Calculated properties

HSE run on cubic cadmium(II) telluride, interstitial Cd (remark: further charges may be stable) finished: E(2+/+) - E_VBM = 1.39 eV, E_CBM - E(2+/+) = 0.19 eV, E(+/0) - E_VBM = 1.44 eV, donor ionization energy (+/0) = 0.14 eV
r2SCAN with HSE06 band edges run on Bi₂ClErO₄ in P4/mmm, No. 123, vacancy on the Bi sublattice (remark: further charges may be stable; 4f levels left out) finished: E(2-/3-) - E_VBM = 1.13 eV, E_CBM - E(2-/3-) = 1.32 eV
DD-RSH-CAM run on LuO₂Rb in R-3m, No. 166, H interstitial defect finished: E(+/-) - E_VBM = 4.80 eV, E_CBM - E(+/-) = 1.91 eV
r2SCAN with HSE06 band edges run on O₈ScSe₂V in P2₁/c, No. 14, H interstitial defect finished: E(+/0) - E_VBM = 2.04 eV, donor ionization energy (+/0) = 1.92 eV
HSE run on barium hydride nitride (Ba₂NH) in R-3m, No. 166, vacancy on the N sublattice (remark: further charges may be stable) finished: E(3+/2+) - E_VBM = 0.36 eV, E_CBM - E(3+/2+) = 1.62 eV, E(2+/+) - E_VBM = 1.35 eV, E_CBM - E(2+/+) = 0.63 eV
r2SCAN+rVV10 with HSE06 band edges run on CuRb₂Se₄Ta in Fddd, No. 70, W at the Ta position finished: E(+/0) - E_VBM = 1.51 eV, donor ionization energy (+/0) = 1.40 eV, acceptor ionization energy (0/-) = 2.52 eV, E_CBM - E(0/-) = 0.38 eV
r2SCAN with HSE06 band edges run on AsBePSi in I2₁2₁2₁, No. 24, Nb at the Si position finished: E(+/0) - E_VBM = 0.55 eV, donor ionization energy (+/0) = 0.98 eV, acceptor ionization energy (0/-) = 1.34 eV, E_CBM - E(0/-) = 0.19 eV
r2SCAN with HSE06 band edges run on Mg3ZnO4 in P4/mmm, interstitial O (remark: further charges may be stable) finished: E(0/2-) - E_VBM = 3.66 eV, E_CBM - E(0/2-) = 0.87 eV
HSE run on Ba₃NaO₆Ta in R-3c, No. 167, N at the O position finished: E(3+/2+) - E_VBM = 0.59 eV, E_CBM - E(3+/2+) = 4.33 eV, E(2+/0) - E_VBM = 1.64 eV, E_CBM - E(2+/0) = 3.28 eV, acceptor ionization energy (0/-) = 2.15 eV, E_CBM - E(0/-) = 2.77 eV
HSE run on α-aluminum(III) oxide, H interstitial defect paired with Hf at the Al position finished: E(2+/0) - E_VBM = 4.28 eV, E_CBM - E(2+/0) = 3.83 eV, acceptor ionization energy (0/-) = 7.54 eV, E_CBM - E(0/-) = 0.56 eV, E(-/2-) - E_VBM = 7.94 eV, E_CBM - E(-/2-) = 0.16 eV
r²SCAN run on hexagonal lanthanum sesquioxide in P-3m1, No. 164, vacancy on the La sublattice paired with N at the O position (remark: the host may rearrange around N_O–v_La(0)) finished: E(+/0) - E_VBM = 1.70 eV, E(0/3-) - E_VBM = 1.94 eV
r2SCAN+rVV10 with HSE06 band edges run on alpha-titanium nitride iodide in Pmmn, No. 59, vacancy on the Ti sublattice (remark: further charges may be stable) finished: E(2+/2-) - E_VBM = 0.09 eV, E_CBM - E(2+/2-) = 0.46 eV, E(2-/3-) - E_VBM = 0.12 eV, E_CBM - E(2-/3-) = 0.43 eV